{"compound": "HfSn4SSe9", "space_group": "Cm, monoclinic", "system": "isolated sheet, 2-layer slab", "method": "rVV10", "remark": "doubtful", "valence band maximum below the vacuum level [eV]": 5.94}
{"compound": "Pd8ZnIn2", "system": "(110)-oriented film, thickness: approx. 12 Å, indexing: ordered cell, substitution: Tl for outermost In", "method": "HISS", "density of states within about 0.2 eV of the Fermi energy [states/eV per atom]": 0.270}
{"compound": "Zr3Nb2N5(100) surface", "space_group": "C2/m, monoclinic", "system": "slab thickness = 9.2 Å", "method": "DFT (r2SCAN)", "surface energy γ [J/m2]": 2.54}
{"compound": "IrNi7", "space_group": "Fm-3m, cubic", "method": "DFT (r2SCAN)", "density of states within about 0.4 eV of the Fermi energy [states/eV per atom]": 1.174, "spin polarisation of the electronic states near the Fermi level [%]": -60.48, "largest atomic spin magnetic moment [μ_B]": 0.925}